Calculated properties

Calculations on a (210) slab of Sc3MgN (Pm-3m) with DFT-r2SCAN yield a work function φ of 3.01 eV. Calculations on a (001) slab of CsIn2Sb2 (Immm) with r²SCAN+rVV10 yield a work function φ of 1.87 eV. Calculations on a (10-11) slab of Tm5Pb3Ge (P63/mcm) with DFT-PBEsol yield a work function φ of 3.48 eV. Calculations on a (10-13) slab of KBaAu4 (P6/mmm) with DFT-r2SCAN yield a work function φ of 2.91 eV.